DFT results

TASK gives As_Ga near the Al2O3/As-terminated GaAs(001) interface (5.2 Å toward the GaAs interior from interface 2, at the lower, As-terminated (001) face of GaAs against Al2O3, 4 As neighbour shell) (remark: one site in one model; the same calculation in HSE06 missed its lab check) a transition level above valence band of GaAs (+2/+1) of 0.30 eV and a transition level above valence band of GaAs (+1/0) of 0.65 eV.